1. a-InGaZnO4 at a low density of 5.24 g/cm³, H on metal at an O vacancy holding two H (charge 0): HSE06 on r2SCAN geometries (remark: such values missed their lab check, which had only other elements; a learned potential made the glass; some sites include a lasting rearrangement of the glass) ²H nuclear quadrupole coupling constant C_Q (mean absolute value, 18 sites) 0.067 MHz, magnitude of the ²H NQCC C_Q, lowest of 18 sites 0.033 MHz, largest absolute ²H quadrupole coupling constant C_Q among 18 sites 0.087 MHz, standard deviation (1σ) of the magnitude of the ²H quadrupolar coupling constant C_Q over 18 sites 0.013 MHz, mean ²H abs(C_Q), 5 sites bonded to 1 Ga and 1 Zn 0.075 MHz, mean ²H abs(C_Q), 3 sites bonded to 1 In and 1 Zn 0.068 MHz